a Si dangling bond (backed by two C and one N) near the interface of nitrided SiO2 on 4H-SiC(11-20), 0.6 Å into the 4H-SiC from interface 2, total charge 0, reaction: Si• + H2 → Si-H + H by r²SCAN (remark: one path at one site in one model; the end was held apart, and is no minimum; a doubtful saddle; no saddle lies above both ends; the same calculation in HSE06 missed its lab check) -> reverse reaction barrier 0.00 eV
(100)-(2×1) Si0.5Ge0.5 with one F on each dimer atom, etch step (*Si)2GeF2 + F(g) → (*Si)GeF3 + *Si• (F• breaking the Ge-Si back bond, from the Ge side; once the site has reacted with 1 F2), at a site where one Ge atom starts bonded to F at 1.72, F at 1.77, Si at 2.39, Si at 2.40 Å, 1.22 nm² cell by r2SCAN+rVV10 (remark: this method missed its lab check on barriers; a barrierless path may exist; a lower path may exist; one random arrangement of the alloy; semilocal DFT tends to lower or remove radicals' barriers; the etchant has already bound at the start; the path was followed in a higher electronic state; the saddle covers only part of the step; the saddle may be that of another motion) -> activation energy of the reverse reaction 0.68 eV
a Ge dangling bond (backed by three Ge) near the interface of HfO2 on Ge(001), 0.7 Å into the Ge from interface 2, the lower (001) face of Ge against HfO2, total charge 0, reaction: Ge• + H2 → Ge-H + H by HISS (remark: one path at one site in one model; the released atom ends up bonded, not free; an end point may not be fully relaxed; may include a change elsewhere in the stack; more than one step, with one saddle converged; not checked against measurements) -> reverse reaction barrier 0.65 eV
fluorinated rutile SnO2(110), with 4.7 terminal F and 4.7 bridging F per nm², etch step *SnF + HCl(g) → *SnF-Cl + H (on 1 F) (HCl splitting its H-Cl bond), 1.29 nm² cell by rev-vdW-DF2//r2SCAN+rVV10 (remark: not checked against measurements; other bonds change too; sensitive to the slab's thickness; the product isn't quite the equation's) -> activation energy of the reverse reaction 0.40 eV
Si(110) with H termination away from the reaction site, reaction I* + H* → HI(g) (recombinative desorption) at two bonded surface atoms (Si-I and Si-H), 1.25 nm² cell by r2SCAN+rVV10 (remark: this method missed its lab check on barriers; other bonds change too) -> barrier for the back reaction of the adsorbed products 0.36 eV, overall activation energy, largest rise from any state to a later one, with desorption included 3.16 eV
normal Si-Si bond near the interface between SiO2 and Si0.5Ge0.5(001) strained to the Si lattice constant, 1.6 Å into the Si0.5Ge0.5 from interface 1, total charge 0, reaction: Si-Si + HF → Si-F + H-Si by HISS (remark: one path at one site in one model; the products have a lower arrangement; not checked against measurements) -> reverse reaction barrier 1.88 eV, total-energy change from initial to final state 0.32 eV
threefold-coordinated Ga with a dangling bond, bonded to two As and one O, near the interface of Al2O3 on the cation-terminated In0.5Ga0.5As(001) surface, 0.5 Å into the In0.5Ga0.5As from interface 2, the lower cation-terminated (001) face of In0.5Ga0.5As against Al2O3, total charge 0, reaction: among the atoms of Ga• + HF, a step that breaks In-As, In-F, Al-O and O-H and forms Ga-F, In-H and Al-F by RPBE (remark: one path at one site in one model; a more direct path may be much lower; the products have a lower arrangement; not checked against measurements) -> reverse reaction barrier 0.22 eV
oxygen vacancy near the a-HfO2/a-InGaZn4O7 interface, 0.6 Å into the amorphous InGaZn4O7 from interface 1, total charge +2, reaction: H in the O vacancy + H on a nearby anion → the vacancy + H2 by HSE06 (remark: one path at one site in one model; the products have a lower arrangement; not checked against measurements) -> reverse reaction barrier 0.04 eV, total-energy change from initial to final state 0.82 eV
a Si dangling bond (backed by three O) near the interface of SiO2 on Si(001) (model 2), 2.6 Å into the amorphous SiO2 from interface 1, total charge 0, reaction: Si• + H2 → Si-H + H by r²SCAN (remark: one path at one site in one model; the products have a lower arrangement; the same calculation in HSE06 missed its lab check) -> reverse reaction barrier 0.22 eV
single-silanol-terminated (101) surface of α-cristobalite SiO2 with a hydroxyl density of 4.9 nm⁻², etch step (*O)3Si(OCH3) + HF(g) + H2O(g) → (*O)2SiF(OCH3) + *OH + H2O(g) (HF breaking the Si-O back bond, with H2O as the proton's relay), 1.63 nm² cell by HSE06-D3(BJ)//r2SCAN+rVV10 with a CCSD(T) cluster correction (remark: r2SCAN+rVV10 missed its lab check on barriers; the product is barely a minimum) -> transition-state energy relative to the adsorbed products 0.12 eV
oxygen vacancy near the a-HfO2/a-In2O3 interface, 0.3 Å into the amorphous In2O3 from interface 2, total charge +1, reaction: H in the O vacancy → the vacancy + H on a nearby anion by r²SCAN (remark: one path at one site in one model; the products have a lower arrangement; not checked against measurements) -> reverse reaction barrier 0.62 eV, total-energy change from initial to final state 0.69 eV
oxygen vacancy near the a-Al2O3/a-InGa3Zn2O8 interface, 2.3 Å into the amorphous InGa3Zn2O8 from interface 2, total charge +1, reaction: H in the O vacancy → the vacancy + H on a nearby anion by HSE06 (remark: one path at one site in one model; the products have a lower arrangement; not checked against measurements) -> reverse reaction barrier 0.80 eV, total-energy change from initial to final state 0.50 eV